When In₄Al₂NAs₅ in #156 (-2% (0001) biaxial strain) is calculated with r²SCAN, the lattice parameter a is 4.005 Å, the c-axis lattice parameter is 20.30 Å, the D_calc is 5.309 g/cm^3, the mean NN distance is 2.391 Å, the min. In–1NN distance is 2.377 Å and the longest In bond length in the first coordination shell is 2.637 Å. We ran r2SCAN+rVV10 on Ge₂Sn₃ZnO₆ in #99 (2 GPa) and found that its lattice parameter a is 3.720 Å, its c-axis lattice parameter is 12.91 Å, its D_calc is 6.159 g/cm^3, its mean NN distance is 2.082 Å, its min. Ge–1NN distance is 2.081 Å and its longest Ge bond length in the first coordination shell is 2.087 Å. When Si₃Ta₂C₂N₃ in #160 (16 GPa) is calculated with PBEsol, the lattice parameter a is 2.784 Å, the c-axis lattice parameter is 38.50 Å, the D_calc is 9.872 g/cm^3, the mean NN distance is 1.974 Å and the average distance from the Ta site to its 6 nearest neighbors is 2.264 Å. We ran r²SCAN on A15 Nb₃Al (1.5 GPa) and found that its lattice parameter a is 5.169 Å, its D_calc is 7.352 g/cm^3, its mean NN distance is 2.661 Å, its min. Nb–1NN distance is 2.584 Å, its longest Nb bond length in the first coordination shell is 3.165 Å and its volume change is -0.893 %. Experiment gives Nb3Al (A15, Pm-3n) at ambient pressure a density of 7.3 g/cm³. Experiment gives Nb3Al (Pm-3n) at ambient pressure a = 5.18 Å (24.2 at.% Al). When MgCd₂Hg₂Te₅ in #44 (+4.5% (001) biaxial strain) is calculated with HSE06, the lattice parameter a is 4.842 Å, the lattice parameter b is 4.842 Å, the c-axis lattice parameter is 30.61 Å, the D_calc is 5.962 g/cm^3, the mean NN distance is 2.858 Å and the min. Mg–1NN distance is 2.826 Å. When SnGe₂SeTe₂ in #139 is calculated with r²SCAN, the lattice parameter a is 4.233 Å, the c-axis lattice parameter is 18.00 Å, the D_calc is 6.156 g/cm^3 and the mean NN distance is 2.947 Å. When ZnHg₃P₈ in #12 (+1.5% (100) biaxial strain) is calculated with r2SCAN+D3(BJ) (remark: doubtful: a label or description may not fit the structure that was computed), the lattice parameter a is 9.456 Å, the c-axis lattice parameter is 7.918 Å, the D_calc is 6.221 g/cm^3 and the strain along the (100) plane normal is -0.886 %. We ran r²SCAN on Ti₂NbMn₃ in #123 (-2.25% uniaxial deformation along [001]) and found that its lattice parameter a is 3.015 Å, its c-axis lattice parameter is 8.761 Å, its D_calc is 7.370 g/cm^3, its mean NN distance is 2.579 Å, its min. Nb–1NN distance is 2.593 Å and its longest Nb bond length in the first coordination shell is 2.593 Å.